Simulation summary

Q: What does PBEsol on HSE06 geometries give for a Ti–H defect pair (Ti$_{\mathrm{Mg}}$–H$_{\mathrm{i}}$) in MgO (magnesia) [Fm$\bar{3}$m] (charge 0, spin 1/2, about Cs symmetry, nucleus: O with 5 Mg at 2.00 to 2.25 Å, 1 H at 2.01 Å and 1 Ti at 2.18 Å, 2.18 Å from the atom with the most spin)?
A: The ¹⁷O Fermi contact term is 4.71 MHz, the anisotropic ¹⁷O hyperfine coupling constant b (A∥ = a + 2b) is -5.28 MHz and the Voronoi spin population of the atom is 0.031 electrons.

Q: What does LAK on r2SCAN geometries give for a Ga atom (bonded to 4 O; 3.92 Å from the defect) at an O vacancy with one H 2.5 Å away (charge +1; as H on metal; the missing O was bonded to 3 Ga; the metals nearest to the vacant site are Ga at 1.8 Å, Ga at 2.2 Å, Ga at 2.3 Å, Zn at 2.8 Å and Ga at 3.1 Å) in amorphous In-Ga-Zn-O (In:Ga:Zn = 1:4:1) (remark: such values missed their lab check; a learned potential made the glass)?
A: The NQCC C_Q for Ga-71 is -14.7 MHz.

Q: What does PBEsol on HSE06 geometries give for Pd at the Ga position (PdGa) in wurtzite gallium(III) nitride (charge q = +1, electron spin 1, symmetry ≈ C_3v)?
A: The sum of Ga atomic spin populations is 0.08 electrons, the sum of N atomic spin populations is 1.15 electrons and the sum of Pd atomic spin populations is 0.76 electrons.

Q: What does rev-vdW-DF2 give for O adsorbed as a single atom on RhAl(110) with Al/Rh termination and 6.9 Al(CH$_{3}$) units per nm² preadsorbed (A = 1.01 nm²) (remark: an adsorbed state may be short-lived)?
A: The shortest adsorbate-to-substrate O–Al bond distance is 1.75 Å and the shortest adsorbate-to-substrate O–Rh bond distance is 2.30 Å.